DFT-PBEsol run on structurally amorphous Ru30Al45C25, generated by melt quenching (remark: some light atoms bonded to each other; not fully relaxed; a learned potential made the glass) finished: minimum C–C interatomic distance = 1.29 angstrom, minimum C–Ru nearest-neighbour separation = 1.88 angstrom, minimum C–Al nearest-neighbour separation = 1.91 angstrom, minimum Ru–Ru interatomic distance = 2.62 angstrom, minimum Ru–Al nearest-neighbour separation = 2.36 angstrom, minimum Al–Al interatomic distance = 2.49 angstrom